Computed values

According to r²SCAN+U, TiW2O6 in No. 65 has a V/N of 11.8 Å3/atom. At the GGA-PBEsol level, the (061) surface of YFeSi2 in Cmcm (no spin) shows a work function Φ of 4.12 eV. At the r²SCAN level, Fe2Al5Ge3 in No. 156 (remark: the magnetic order is undecided) shows a net magnetic moment μ of 0.12 Bohr magnetons per atom. According to r²SCAN+rVV10, Ga2Ge3Bi5 in No. 6 has a net magnetic moment μ of 0.00 Bohr magnetons per atom. At the HSE level, BiNiO2F in No. 9 shows a calculated E_g (direct) of 3.75 eV. According to r²SCAN, InNb3O6 in No. 123 has a ρ_calc of 5.97 g/cm^3, a decomposition energy ΔE_d (compound minus competing phases) of 217 meV/atom, an E_coh per atom of 6.17 eV per atom and a density of states at the Fermi level of 0.20 per eV per atom. According to r²SCAN, ZrSnGe in No. 63 has a heat of formation of -0.48 eV per atom. According to r²SCAN, GaHfBO5 in No. 2 has a net magnetic moment μ of 0.00 Bohr magnetons per atom. At the HSE level, V2ReO7 in No. 205 shows a V/N of 16.1 Å3/atom. According to r²SCAN+rVV10, YNi4PSe4 in No. 12 has a heat of formation of -0.80 eV per atom. At the r²SCAN level, YBiO4 in No. 13 shows a net magnetic moment μ of 0.00 Bohr magnetons per atom. At the r²SCAN level, ThMnFeAl2 in No. 119 shows a maximum on-site magnetic moment of 3.66 Bohr magnetons, a saturation magnetic polarisation J_s of 0.16 T, an unsigned degree of spin polarisation at E_F of 65 % and a FM stabilisation energy against the most favourable competing order of -61 meV per magnetic atom. According to r²SCAN, Cu3RuO4 in No. 65 has a maximum on-site magnetic moment of 1.10 Bohr magnetons, a saturation magnetic polarisation J_s of 0.00 T, an unsigned degree of spin polarisation at E_F of 0.00 % and a FM stabilisation energy against the most favourable competing order of -8 meV per magnetic atom. At the HSE level, Sc3AlO6 in No. 148 shows a calculated E_g (direct) of 6.34 eV. At the r²SCAN level, Sr5CoP4 in No. 62 shows a heat of formation of -1.14 eV per atom. At the r²SCAN+rVV10 level, Fe2Ga2Te5 in No. 63 shows a net magnetic moment μ of 0.00 Bohr magnetons per atom. According to r²SCAN, NiZrN2 in No. 63 (remark: the magnetic order is undecided) has a net magnetic moment μ of 0.03 Bohr magnetons per atom. According to r²SCAN, SrNiN in P42/mmc has a V/N of 16.5 Å3/atom. According to DD-r²SCANH with spin-orbit coupling, Re3HSe4 in P-1 has a DD-r²SCANH direct–fundamental gap difference E_g,dir − E_g of 0.17 eV. According to HSE, zirconium(IV) nitride in No. 227 has a calculated energy band gap of 1.59 eV. Experiment gives Zr3N4 (cubic Th3P4 type, I-43d) a band gap of 1.6 eV (direct; spectroscopy combined with theory, soft X-ray spectroscopy). According to a learned potential, on a structure that it relaxed and DFT didn't, dinickel boride in No. 180 (partner: Zn(0001)) has a work of adhesion to Zn(0001) from a machine-learning potential (structure relaxed with the potential, not with DFT) of 3.24 J/m2. According to r²SCAN+rVV10, Hg2ZnS3 in No. 7 has a calculated energy band gap of 1.82 eV. According to r²SCAN, LiMnAl2 in No. 123 has a maximum on-site magnetic moment of 3.20 Bohr magnetons, a saturation magnetic polarisation J_s of 0.00 T, an unsigned degree of spin polarisation at E_F of 0.00 % and a FM stabilisation energy against the most favourable competing order of -49.8 meV per magnetic atom. At the r²SCAN+rVV10 level, LiZnIn3Bi4(10-10) in No. 156 shows a surface formation energy of 0.39 J/m2.